Relaxed structures from a DFT study of an O vacancy near the interface of HfO2/SiO2 on Si(001) (model 2)

They can include metastable forms and reference structures, such as a clean host or a free molecule. Learned potentials proposed many of the starting structures, and made any amorphous part.

A reaction's end (H6Hf33O130Si122), relaxed in r2SCAN:
291
Lattice="10.8885 0 0 0 10.8885 0 -0.2638 -0.329 39.0348" pbc="T T T"
O 7.984 8.027 0.222
O 2.784 8.107 0.28
O 2.703 2.621 0.375
Si 1.69 6.935 0.619
Si 9.058 9.216 0.581
Si 7.398 1.669 0.661
Si 9.014 3.481 0.75
Si 6.867 6.921 0.695
Si 1.611 1.468 0.755
Si 3.782 3.758 0.827
Si 3.883 9.23 0.77
Si 10.816 8.067 1.764
Si 5.505 2.569 1.882
Si 8.063 5.283 1.933
Si 10.813 2.576 1.991
Si 2.657 5.357 2.102
Si 5.407 8.075 2.112
Si 2.709 10.774 2.065
Si 8.136 10.803 2.07
Si 9.501 6.683 3.232
Si 4.132 1.25 3.343
Si 1.259 9.385 3.295
Si 9.56 1.194 3.425
Si 1.248 3.988 3.381
Si 6.737 3.963 3.356
Si 4.062 6.675 3.44
Si 6.741 9.479 3.432
Si 2.709 2.623 4.674
Si 8.142 2.604 4.703
Si 10.804 5.364 4.721
Si 2.647 8.059 4.702
Si 8.158 8.052 4.667
Si 5.411 5.3 4.767
Si -0.001 10.726 4.766
Si 5.391 10.803 4.8
Si 1.374 1.241 6.064
Si 6.787 1.273 6.107
Si 4.036 3.96 6.112
Si 9.474 3.979 6.089
Si 1.309 6.702 6.083
Si 6.795 6.694 6.063
Si 4.006 9.411 6.098
Si 9.493 9.388 6.1
Si -0.008 2.607 7.412
Si 2.677 5.346 7.449
Si 5.404 8.042 7.424
Si 8.133 10.776 7.449
Si 5.43 2.624 7.473
Si 8.127 5.344 7.458
Si -0.031 8.048 7.471
Si 2.685 10.782 7.475
Si 4.072 1.246 8.811
Si 9.51 1.26 8.792
Si 1.332 3.973 8.802
Si 6.784 3.998 8.849
Si 4.051 6.696 8.826
Si 9.492 6.691 8.826
Si 1.315 9.423 8.841
Si 6.765 9.399 8.795
Si 2.725 2.629 10.149
Si 8.201 2.652 10.183
Si -0.046 5.315 10.17
Si 5.41 5.346 10.214
Si 2.693 8.068 10.198
Si 8.129 8.057 10.18
Si 5.425 10.763 10.158
Si 10.811 10.771 10.187
Si 6.83 1.243 11.458
Si 1.315 1.286 11.451
Si 1.292 6.681 11.517
Si 4.075 3.953 11.575
Si 9.541 4.004 11.633
Si 6.797 6.701 11.572
Si 4.069 9.436 11.558
Si 9.443 9.417 11.592
Si 2.637 -0.047 12.809
Si 8.1 -0.045 12.944
Si 0.093 2.624 12.934
Si 5.53 2.558 12.859
Si 2.652 5.332 12.873
Si 10.799 8.004 12.91
Si 5.465 8.092 12.923
Si 8.134 5.358 13.001
Si 1.304 9.431 14.133
Si 4.032 1.287 14.152
Si 9.579 1.285 14.248
Si 4.065 6.675 14.165
Si 6.837 3.886 14.342
Si 1.44 3.96 14.397
Si 9.464 6.717 14.437
Si 6.71 9.526 14.368
Si 5.034 4.948 15.392
Si 2.789 8.18 15.405
Si 3.46 3.165 15.48
Si 10.705 10.573 15.532
Si 4.879 10.522 15.589
Si 8.514 2.796 15.694
Si 10.695 5.076 15.669
Si 8.338 8.476 15.699
O 3.86 9.29 15.993
O 9.558 9.507 16.073
O 9.531 4.002 16.18
O 1.923 7.428 16.577
H 0.481 0.252 16.731
H 5.302 5.296 16.818
O 5.064 0.404 17.024
O 8.057 1.928 17.005
O 3.82 2.752 17.065
O 7.57 8.27 17.153
Si 0.979 6.311 17.295
O 0.78 2.752 17.846
Si 4.647 1.674 17.945
H 1.703 2.701 18.119
O 10.701 7.121 18.113
O 1.979 5.491 18.336
Si 7.583 1.395 18.462
O 7.531 10.639 18.495
H 0.34 3.199 18.582
Si 7.503 9.022 18.589
O 6.072 2.02 18.667
O 3.758 7.311 18.902
O 3.533 1.435 19.132
O 4.019 9.86 19.279
O 6.193 8.453 19.399
Si 2.939 6.044 19.52
Si 10.24 7.745 19.523
O 8.769 8.46 19.461
O 8.617 1.915 19.587
Si 4.606 8.426 19.719
O 4.085 5.07 20.112
Si 3.567 0.221 20.173
O 0.502 8.63 20.168
O 10.44 3.683 20.516
O 9.885 6.472 20.527
O 6.698 5.668 20.722
Si 9.613 2.288 20.828
O 1.906 6.398 20.761
O 2.165 10.664 20.9
O 10.69 1.046 21.03
Si 5.296 5.003 21.196
O 4.089 8.22 21.262
O 4.556 0.564 21.382
O 5.446 3.449 21.602
Hf 8.176 6.591 21.639
Hf 1.898 8.356 21.594
Hf 0.205 5.155 21.783
O 6.929 10.37 21.794
Si 0.989 0.422 21.915
O 8.726 2.357 22.193
O 9.02 8.576 22.31
Si 5.557 0.063 22.512
O 6.719 7.808 22.556
O 0.651 9.867 22.631
O 4.963 5.634 22.719
Si 7.574 9.207 22.723
O 9.12 5.326 22.758
O 1.638 1.439 22.948
O 0.503 7.198 22.892
O -0.034 3.609 23.006
O 2.008 4.909 23.074
O 2.815 8.033 23.411
O 5.919 1.328 23.49
Hf 5.339 3.472 23.546
O 5.094 9.755 23.509
Hf 4.829 7.642 23.57
Hf 9.084 3.293 23.902
Hf 10.405 8.719 23.978
Hf 1.577 3.093 24.091
O 7.133 3.889 24.216
O 7.758 9.805 24.217
O 3.644 2.754 24.302
Hf 1.92 6.44 24.418
O 8.939 7.631 24.909
O -0.156 2.358 25.185
O 3.749 6.506 25.164
O 6.081 7.47 25.215
Hf 6.657 0.423 25.284
O 8.245 1.821 25.254
O 0.56 5.144 25.28
O -0.013 10.163 25.369
O 0.651 7.741 25.562
O 5.183 4.376 25.816
O 9.027 4.446 25.882
O 2.011 3.334 26.108
Hf 9.932 6.283 26.1
O 5.792 1.968 26.193
Hf 9.796 0.783 26.277
Hf 7.501 8.546 26.3
Hf 3.891 2.764 26.408
Hf 7.12 3.61 26.371
O 5.648 10.044 26.407
O 8.193 10.474 26.569
Hf 5.138 6.301 26.731
Hf 0.195 3.667 27.002
Hf 1.169 9.364 27.105
O 3.075 8.809 27.188
O 3.328 0.998 27.269
O 8.958 7.557 27.418
O 6.801 5.236 27.505
O 9.727 2.279 27.666
O 0.084 0.024 27.848
O 10.684 5.502 27.831
O 6.285 7.787 27.755
Hf 4.46 10.148 28.117
O 3.814 6.23 28.243
O 7.243 2.81 28.282
O 3.855 3.539 28.304
O 0.741 7.969 28.441
O 1.108 2.711 28.51
O 6.451 10.148 29.03
Hf 2.905 1.925 29.181
O 2.322 10.006 29.211
Hf 9.907 7.118 29.26
Hf 2.711 7.744 29.276
O 4.597 0.849 29.442
Hf 10.523 1.355 29.432
Hf 7.154 4.502 29.496
O 8.614 0.772 29.641
Hf 6.601 1.284 29.556
O 4.472 8.618 29.607
O 8.863 5.441 29.717
Hf 6.431 8.159 29.785
Hf 4.132 4.822 29.994
O 5.937 6.065 29.961
O 8.565 8.449 30.024
O 5.635 3.218 30.237
O 1.52 1.252 30.483
O 2.719 6.067 30.532
O 2.887 3.312 30.802
O 10.505 10.487 30.794
O 10.495 2.838 31.015
O -0.169 6.429 30.968
O 1.789 8.228 31.093
Hf 1.639 10.196 31.192
Hf 8.523 10.325 31.245
O 7.839 3.802 31.34
O 6.988 1.112 31.498
Hf 9.694 4.709 31.544
O 6.797 9.158 31.637
Hf 1.381 2.732 32.016
O 4.958 4.789 32.118
O 3.389 10.37 32.062
Hf 6.123 2.901 32.296
Hf 1.531 6.529 32.255
O 0.782 4.583 32.479
O 5.313 7.481 32.652
O 4.633 1.669 32.815
O 1.145 0.758 32.916
Si 6.187 8.769 33.106
Si 4.725 6.037 33.168
O 8.851 10.37 33.219
Si 4.203 0.181 33.254
O 9.014 5.371 33.261
O 3.151 6.22 33.373
O 0.567 7.614 33.59
O 5.373 10.034 33.707
O 7.401 8.457 34.148
O 6.532 3.337 34.168
Si 1.698 0.951 34.431
O 1.612 2.647 34.385
O 3.189 0.379 34.547
O 5.606 5.78 34.489
Si 8.546 9.559 34.595
Si 9.252 5.154 34.835
O 10.212 3.834 35.004
Si 0.033 7.664 35.097
Si 6.394 4.559 35.197
O 9.915 8.932 35.22
Si 0.824 3.596 35.533
O 10.025 6.384 35.513
O 0.799 0.424 35.654
O 7.883 4.978 35.663
O 1.645 4.938 35.775
O 7.912 10.416 35.837
O 1.328 7.569 36.11
O 5.505 4.293 36.521
Si 1.949 6.206 36.758
O 0.763 2.695 36.873
O 3.57 6.222 36.938
Si 0.267 1.154 37.014
O 9.555 1.1 37.096
Si 8.377 0.003 37.309
Si 4.709 5.234 37.564
O 7.16 0.713 38.141
O 1.184 5.927 38.178
O 9.021 9.674 38.193
O 0.888 0.497 38.347
H 9.133 3.535 38.399
O 5.786 6.11 38.401
O 3.96 4.173 38.502
H 4.253 9.495 38.598

A reaction's end (H6Hf33O130Si122), relaxed in r2SCAN:
291
Lattice="10.8885 0 0 0 10.8885 0 -0.2638 -0.329 39.0348" pbc="T T T"
O 7.938 8.017 0.22
O 2.735 8.101 0.273
O 2.651 2.611 0.375
Si 7.354 1.657 0.647
Si 1.648 6.921 0.608
Si 9.016 9.203 0.579
Si 8.965 3.473 0.743
Si 6.825 6.909 0.697
Si 1.564 1.454 0.753
Si 3.737 3.744 0.818
Si 3.834 9.223 0.766
Si 10.77 8.051 1.758
Si 5.457 2.555 1.872
Si 8.015 5.271 1.935
Si 10.761 2.564 1.983
Si 2.611 5.347 2.093
Si 5.356 8.065 2.106
Si 2.659 10.763 2.067
Si 8.086 10.792 2.061
Si 9.449 6.675 3.23
Si 4.08 1.246 3.339
Si 6.678 3.952 3.349
Si 1.204 9.375 3.292
Si 9.502 1.186 3.418
Si 1.194 3.981 3.371
Si 4.007 6.669 3.435
Si 6.688 9.474 3.424
Si 2.651 2.617 4.669
Si 8.081 2.593 4.695
Si 10.748 5.353 4.715
Si 8.101 8.046 4.662
Si 2.589 8.052 4.7
Si 5.351 5.292 4.762
Si 10.826 10.717 4.761
Si 5.338 10.798 4.793
Si 1.309 1.237 6.057
Si 6.725 1.268 6.107
Si 3.97 3.96 6.11
Si 9.407 3.969 6.077
Si 1.246 6.695 6.079
Si 6.732 6.69 6.056
Si 3.95 9.413 6.088
Si 9.432 9.382 6.099
Si 10.81 2.602 7.404
Si 8.061 5.334 7.447
Si 5.341 8.042 7.416
Si 8.071 10.77 7.449
Si 5.362 2.623 7.469
Si 2.608 5.345 7.45
Si 10.792 8.037 7.47
Si 2.623 10.778 7.465
Si 3.992 1.255 8.805
Si 9.448 1.254 8.791
Si 1.244 3.978 8.797
Si 6.705 4.005 8.843
Si 3.973 6.714 8.819
Si 9.422 6.674 8.82
Si 1.263 9.41 8.829
Si 6.703 9.391 8.793
Si 2.629 2.639 10.139
Si 5.341 10.757 10.135
Si 8.131 2.659 10.165
Si 10.769 5.319 10.189
Si 5.325 5.371 10.2
Si 8.062 8.031 10.176
Si 2.619 8.064 10.224
Si 10.765 10.752 10.167
Si 6.745 1.244 11.407
Si 1.247 1.269 11.448
Si 3.955 4.005 11.543
Si 9.452 4.007 11.639
Si 1.214 6.679 11.564
Si 6.706 6.705 11.585
Si 9.43 9.361 11.555
Si 3.999 9.452 11.571
Si 5.407 2.6 12.74
Si 8.058 -0.096 12.8
Si 2.581 -0.027 12.84
Si -0.006 2.59 12.912
Si 5.394 8.123 12.95
Si 2.545 5.328 12.953
Si 8.03 5.356 13.013
Si 10.736 7.984 12.998
Si 9.443 1.208 14.137
Si 3.972 1.402 14.109
Si 3.974 6.746 14.243
Si 1.264 9.463 14.202
Si 6.655 3.864 14.256
Si 6.74 9.581 14.306
Si 1.275 3.88 14.447
Si 9.336 6.678 14.506
H 1.866 6.3 15.266
Si 4.946 4.978 15.398
Si 5.058 -0.108 15.489
Si 8.242 2.625 15.534
Si 3.37 3.208 15.516
Si 2.912 8.471 15.533
Si 10.605 10.617 15.512
Si 10.457 4.942 15.729
Si 8.278 8.509 15.724
O 4.092 9.519 15.816
O 9.235 3.836 15.885
O 1.133 6.345 15.909
O 9.524 9.513 16.102
H 0.331 0.407 16.687
H 5.309 5.287 16.811
O 7.939 1.831 16.93
O 5.19 0.573 16.972
O 3.801 2.805 17.083
O 2.396 8.152 17.073
H 10.683 5.035 17.188
O 7.497 8.373 17.184
Si 1.441 6.906 17.421
Si 4.679 1.763 17.955
O 0.028 7.354 18.046
O 2.193 5.776 18.323
Si 7.575 1.467 18.465
Si 7.587 9.115 18.627
O 7.529 10.722 18.585
O 6.086 2.134 18.715
O 3.591 1.423 19.134
O 4.08 7.299 19.113
O 8.946 8.602 19.356
O 4.199 9.878 19.375
O 8.68 2.035 19.509
Si 10.38 7.857 19.492
Si 3.105 6.111 19.628
O 6.409 8.507 19.597
Si 4.819 8.485 19.903
Si 3.657 0.249 20.209
O 4.108 4.987 20.186
O 0.634 8.701 20.196
O 9.978 6.548 20.423
O 10.53 3.729 20.564
O 6.71 5.746 20.678
Si 9.688 2.333 20.77
O 2.043 6.504 20.818
O -0.138 1.064 20.917
O 2.248 10.693 20.931
Si 5.372 5.021 21.218
O 4.255 8.342 21.436
O 4.598 0.623 21.453
Hf 8.23 6.688 21.525
O 5.583 3.487 21.645
Hf 1.968 8.444 21.68
O 7.003 10.434 21.748
Hf 0.23 5.221 21.782
Si 1.018 0.476 21.876
O 8.827 2.353 22.156
O 9.098 8.602 22.206
Si 5.686 0.17 22.515
O 9.139 5.439 22.648
O 6.811 7.884 22.584
O 0.675 9.948 22.645
O 5.035 5.686 22.73
Si 7.688 9.282 22.672
O 1.615 1.553 22.879
O 0.572 7.29 22.913
O -0.043 3.769 23.108
O 2.043 4.973 23.082
O 6.058 1.445 23.46
O 2.908 8.134 23.5
Hf 5.396 3.504 23.581
Hf 4.916 7.665 23.587
O 5.364 9.922 23.66
Hf 9.093 3.245 23.9
Hf 10.377 8.786 23.995
Hf 1.602 3.151 24.095
O 8.071 9.925 24.112
O 7.196 3.933 24.244
O 3.676 2.769 24.285
Hf 1.969 6.498 24.434
O 8.968 7.637 24.937
O 3.823 6.484 25.146
Hf 6.666 0.334 25.227
O 8.26 1.795 25.245
O -0.139 2.346 25.17
O 6.145 7.465 25.242
O 0.682 5.169 25.353
O 0.048 10.185 25.387
O 0.666 7.769 25.572
O 5.223 4.326 25.835
O 9.101 4.43 25.876
O 5.829 1.905 26.144
O 2.035 3.252 26.116
Hf 9.99 6.278 26.105
Hf 9.807 0.771 26.266
Hf 3.924 2.697 26.392
Hf 7.172 3.552 26.377
Hf 7.533 8.502 26.38
O 5.693 9.986 26.43
O 8.208 10.436 26.549
Hf 5.178 6.252 26.734
Hf 0.221 3.648 27.002
Hf 1.2 9.362 27.125
O 3.1 8.748 27.203
O 3.35 0.929 27.251
O 8.987 7.511 27.443
O 6.85 5.189 27.505
O 9.732 2.266 27.657
O 6.306 7.727 27.798
O 0.079 0.003 27.86
O -0.187 5.477 27.852
Hf 4.488 10.09 28.12
O 3.839 6.168 28.231
O 7.243 2.757 28.286
O 3.873 3.466 28.295
O 0.752 7.948 28.443
O 1.113 2.678 28.515
O 6.467 10.089 29.055
Hf 2.902 1.857 29.161
O 2.329 9.986 29.194
Hf 9.928 7.074 29.275
Hf 2.725 7.685 29.26
O 4.607 0.799 29.436
Hf 10.522 1.327 29.429
Hf 7.168 4.454 29.501
O 8.619 0.733 29.64
Hf 6.605 1.236 29.564
O 4.474 8.568 29.619
O 8.873 5.401 29.733
Hf 6.428 8.099 29.832
Hf 4.136 4.755 29.985
O 5.941 6.003 29.968
O 8.565 8.393 30.044
O 5.647 3.168 30.243
O 1.516 1.209 30.478
O 2.723 6.009 30.516
O 2.899 3.249 30.79
O 10.509 10.441 30.792
O 10.5 2.801 31.021
O -0.159 6.389 30.983
O 1.808 8.185 31.076
Hf 1.641 10.153 31.181
Hf 8.529 10.283 31.242
O 7.848 3.757 31.349
O 6.997 1.07 31.504
Hf 9.7 4.669 31.555
O 6.797 9.135 31.652
Hf 1.389 2.69 32.01
O 4.955 4.734 32.122
O 3.385 10.336 32.061
Hf 1.544 6.493 32.249
Hf 6.13 2.855 32.303
O 0.798 4.544 32.479
O 5.343 7.425 32.623
O 4.648 1.617 32.833
O 1.143 0.722 32.913
Si 6.187 8.725 33.113
Si 4.737 5.992 33.158
O 8.852 10.334 33.217
Si 4.197 0.134 33.263
O 9.009 5.343 33.262
O 3.166 6.197 33.366
O 0.569 7.578 33.581
O 5.35 9.968 33.721
O 6.533 3.301 34.176
O 7.402 8.419 34.155
Si 1.687 0.914 34.43
O 1.61 2.611 34.385
O 5.611 5.748 34.485
O 3.176 0.335 34.551
Si 8.544 9.528 34.593
Si 9.247 5.124 34.835
O 10.207 3.803 34.996
Si 0.03 7.634 35.086
Si 6.392 4.526 35.201
O 9.913 8.902 35.217
Si 0.818 3.564 35.526
O 10.023 6.354 35.509
O 0.781 0.395 35.652
O 7.881 4.947 35.669
O 1.637 4.907 35.77
O 7.903 10.389 35.829
O 1.323 7.544 36.1
O 5.496 4.268 36.522
Si 1.934 6.179 36.751
O 0.75 2.667 36.868
O 3.554 6.199 36.932
Si 0.244 1.13 37.008
O 9.532 1.084 37.089
Si 8.352 -0.012 37.302
Si 4.688 5.205 37.559
O 7.131 0.701 38.126
O 1.159 5.906 38.167
O 8.989 9.661 38.193
O 0.855 0.473 38.346
H 9.084 3.53 38.393
O 5.755 6.084 38.403
O 3.926 4.145 38.489
H 4.202 9.495 38.597

A reaction's end (H6Hf33O130Si122), relaxed in r2SCAN:
291
Lattice="10.8885 0 0 0 10.8885 0 -0.2638 -0.329 39.0348" pbc="T T T"
O 7.99 8.026 0.221
O 2.79 8.107 0.28
O 2.71 2.62 0.375
Si 1.696 6.935 0.619
Si 9.064 9.216 0.58
Si 7.403 1.67 0.661
Si 9.021 3.482 0.749
Si 6.872 6.921 0.693
Si 1.617 1.468 0.755
Si 3.788 3.759 0.827
Si 3.89 9.231 0.768
Si 10.823 8.068 1.763
Si 5.511 2.57 1.882
Si 8.07 5.283 1.931
Si 10.819 2.577 1.99
Si 2.663 5.358 2.101
Si 5.413 8.076 2.111
Si 2.716 10.774 2.064
Si 8.142 10.803 2.069
Si 9.508 6.683 3.231
Si 4.139 1.251 3.342
Si 1.267 9.385 3.294
Si 9.567 1.194 3.424
Si 1.254 3.989 3.38
Si 6.744 3.963 3.355
Si 4.069 6.676 3.439
Si 6.748 9.479 3.43
Si 2.716 2.624 4.672
Si 8.15 2.604 4.701
Si 10.812 5.365 4.72
Si 2.655 8.06 4.701
Si 8.165 8.053 4.665
Si 5.418 5.301 4.766
Si 0.006 10.727 4.765
Si 5.399 10.803 4.799
Si 1.382 1.242 6.062
Si 6.795 1.273 6.106
Si 4.044 3.961 6.11
Si 9.484 3.978 6.087
Si 1.317 6.703 6.082
Si 6.803 6.695 6.062
Si 4.014 9.411 6.096
Si 9.5 9.389 6.099
Si 0.003 2.607 7.413
Si 2.686 5.347 7.447
Si 5.413 8.043 7.424
Si 8.142 10.777 7.448
Si 5.438 2.625 7.47
Si 8.137 5.344 7.454
Si -0.023 8.049 7.469
Si 2.694 10.783 7.472
Si 4.08 1.248 8.807
Si 9.519 1.26 8.792
Si 1.343 3.974 8.804
Si 6.795 3.999 8.843
Si 4.059 6.697 8.824
Si 9.502 6.691 8.822
Si 1.324 9.425 8.838
Si 6.774 9.4 8.795
Si 2.739 2.63 10.15
Si 8.211 2.654 10.18
Si -0.036 5.317 10.168
Si 5.423 5.346 10.208
Si 2.702 8.07 10.195
Si 8.139 8.055 10.176
Si -0.067 10.77 10.187
Si 5.432 10.767 10.155
Si 1.324 1.288 11.45
Si 6.839 1.246 11.454
Si 1.303 6.682 11.516
Si 4.099 3.95 11.574
Si 9.55 4.006 11.63
Si 6.805 6.702 11.568
Si 4.077 9.439 11.554
Si 9.456 9.409 11.588
Si 2.648 -0.043 12.808
Si 8.105 -0.054 12.927
Si 0.102 2.628 12.931
Si 5.556 2.562 12.872
Si 2.678 5.336 12.86
Si -0.079 7.998 12.918
Si 5.475 8.096 12.917
Si 8.141 5.36 12.999
Si 4.043 1.291 14.15
Si 1.314 9.435 14.134
Si 9.571 1.282 14.226
Si 4.078 6.681 14.16
Si 6.858 3.901 14.365
Si 1.463 3.974 14.377
Si 9.457 6.717 14.444
Si 6.718 9.53 14.361
Si 5.047 4.963 15.398
Si 2.801 8.181 15.402
Si 3.48 3.173 15.474
Si 10.701 10.579 15.515
Si 10.715 5.081 15.648
Si 4.889 10.526 15.589
Si 8.537 2.786 15.7
Si 8.339 8.483 15.704
O 3.872 9.29 15.99
O 9.565 9.512 16.073
O 9.669 3.895 16.174
O 1.935 7.424 16.571
H 0.471 0.285 16.711
H 5.292 5.315 16.825
O 5.074 0.404 17.024
O 8.089 1.9 17.004
O 3.845 2.76 17.05
O 7.551 8.303 17.144
Si 0.983 6.315 17.29
Si 4.648 1.679 17.939
O 10.717 7.132 18.11
O 8.031 5.075 18.192
O 1.97 5.471 18.324
Si 7.579 1.396 18.462
H 8.742 4.496 18.488
O 7.52 10.643 18.52
Si 7.492 9.023 18.593
O 6.076 2.035 18.655
H 7.401 5.079 18.924
O 3.752 7.29 18.901
O 3.542 1.424 19.124
O 4.002 9.842 19.275
O 6.184 8.442 19.4
Si 2.925 6.025 19.514
Si 10.232 7.743 19.515
O 8.763 8.462 19.455
O 8.61 1.932 19.586
Si 4.595 8.411 19.716
O 4.068 5.056 20.119
Si 3.564 0.214 20.163
O 0.49 8.631 20.168
O 10.387 3.709 20.53
O 9.879 6.479 20.533
O 6.677 5.647 20.723
Si 9.604 2.295 20.833
O 1.89 6.391 20.752
O 2.16 10.665 20.896
O 10.694 1.062 21.015
Si 5.269 4.992 21.212
O 4.079 8.206 21.26
O 4.554 0.552 21.375
O 5.429 3.439 21.613
Hf 8.17 6.59 21.637
Hf 1.888 8.353 21.588
Hf 0.196 5.154 21.776
O 6.924 10.363 21.795
Si 0.985 0.425 21.907
O 8.721 2.341 22.204
O 9.01 8.568 22.313
Si 5.55 0.054 22.509
O 6.71 7.8 22.553
O 0.639 9.871 22.623
O 4.95 5.63 22.727
Si 7.564 9.2 22.725
O 9.104 5.331 22.76
O 1.629 1.44 22.946
O 0.496 7.199 22.892
O -0.042 3.613 23.01
O 2.005 4.907 23.075
O 2.805 8.032 23.409
O 5.912 1.318 23.489
O 5.083 9.747 23.505
Hf 5.334 3.455 23.557
Hf 4.818 7.64 23.571
Hf 9.08 3.29 23.905
Hf 10.402 8.719 23.976
Hf 1.571 3.093 24.091
O 7.128 3.885 24.218
O 7.744 9.798 24.22
O 3.636 2.744 24.307
Hf 1.913 6.438 24.416
O 8.936 7.633 24.911
O -0.16 2.358 25.188
O 3.741 6.51 25.168
O 6.074 7.47 25.216
Hf 6.656 0.423 25.286
O 8.241 1.819 25.258
O 0.552 5.145 25.281
O -0.016 10.164 25.366
O 0.646 7.742 25.563
O 5.175 4.378 25.815
O 9.022 4.445 25.885
O 2.006 3.339 26.108
Hf 9.926 6.282 26.101
O 5.785 1.973 26.182
Hf 9.794 0.782 26.28
Hf 7.496 8.545 26.299
Hf 3.883 2.765 26.412
Hf 7.114 3.611 26.372
O 5.644 10.047 26.41
O 8.192 10.472 26.569
Hf 5.131 6.302 26.731
Hf 0.192 3.667 27.005
Hf 1.165 9.36 27.1
O 3.07 8.811 27.189
O 3.325 0.999 27.273
O 8.953 7.555 27.42
O 6.793 5.236 27.506
O 9.725 2.277 27.669
O 0.083 0.021 27.848
O 10.681 5.503 27.832
O 6.28 7.787 27.756
Hf 4.456 10.148 28.121
O 3.81 6.231 28.245
O 7.238 2.808 28.28
O 3.852 3.541 28.308
O 0.738 7.97 28.442
O 1.107 2.71 28.511
O 6.449 10.148 29.032
Hf 2.904 1.926 29.186
O 2.324 10.007 29.217
Hf 9.905 7.117 29.26
Hf 2.707 7.746 29.278
O 4.595 0.85 29.445
Hf 10.523 1.354 29.433
Hf 7.151 4.501 29.497
O 8.613 0.771 29.642
Hf 6.6 1.283 29.559
O 4.47 8.617 29.609
O 8.86 5.44 29.717
Hf 6.429 8.159 29.785
Hf 4.13 4.824 29.996
O 5.935 6.065 29.962
O 8.563 8.449 30.025
O 5.632 3.218 30.239
O 1.518 1.252 30.487
O 2.718 6.068 30.535
O 2.885 3.314 30.806
O 10.504 10.486 30.794
O 10.493 2.837 31.015
O -0.171 6.427 30.968
O 1.785 8.228 31.096
Hf 1.638 10.195 31.195
Hf 8.522 10.324 31.246
O 7.837 3.802 31.34
O 6.987 1.111 31.5
Hf 9.691 4.708 31.545
O 6.796 9.156 31.638
Hf 1.379 2.732 32.018
O 4.956 4.789 32.12
O 3.389 10.368 32.065
Hf 6.122 2.901 32.297
Hf 1.529 6.528 32.256
O 0.779 4.583 32.481
O 5.311 7.481 32.655
O 4.632 1.669 32.816
O 1.145 0.758 32.919
Si 6.186 8.769 33.108
Si 4.724 6.037 33.17
O 8.852 10.369 33.219
Si 4.204 0.181 33.256
O 9.014 5.369 33.262
O 3.149 6.219 33.375
O 0.567 7.615 33.591
O 5.374 10.034 33.709
O 7.401 8.457 34.15
O 6.533 3.336 34.169
Si 1.699 0.951 34.433
O 1.613 2.647 34.386
O 3.19 0.379 34.55
O 5.605 5.78 34.49
Si 8.547 9.559 34.595
Si 9.253 5.154 34.836
O 10.213 3.834 35.006
Si 0.033 7.664 35.099
Si 6.394 4.558 35.198
O 9.915 8.931 35.222
Si 0.825 3.596 35.534
O 10.026 6.383 35.514
O 0.8 0.424 35.656
O 7.883 4.978 35.664
O 1.646 4.938 35.775
O 7.914 10.417 35.837
O 1.329 7.569 36.111
O 5.507 4.292 36.522
Si 1.952 6.206 36.757
O 0.766 2.695 36.874
O 3.572 6.223 36.936
Si 0.269 1.155 37.016
O 9.557 1.101 37.097
Si 8.38 0.004 37.309
Si 4.712 5.235 37.564
O 7.163 0.713 38.142
O 1.188 5.927 38.178
O 9.025 9.674 38.191
O 0.892 0.497 38.348
H 9.139 3.535 38.398
O 5.79 6.111 38.399
O 3.963 4.175 38.502
H 4.259 9.495 38.596
